Crystal & Case & Functional & Remark & Result \\
\hline
diamond cubic Si & V_Si-Cl_i pair, net magnetization 0 μB (q = +1), 1 μB (q = 0) & r2SCAN & may be a broken-symmetry spin state; such energies were too low in their lab check & vertical PL energy, conduction band electron captured by the defect at q = +1 0.22 eV; vertical excitation energy from the defect level to the CBM, initial charge state 0 0.42 eV; classical (Franck-Condon) emission energy for radiative hole capture at charge 0 0.36 eV; vertical valence-band-to-defect transition energy, initial charge +1 0.56 eV \\
baddeleyite-type HfO2 & Mn_Hf center, net magnetization 4 μB (q = -1), 5 μB (q = -2) & HISS & the host also self-traps holes; such values missed their lab check & classical (Franck-Condon) emission energy for radiative hole capture at charge -2 1.67 eV; vertical valence-band-to-defect transition energy, initial charge -1 4.97 eV \\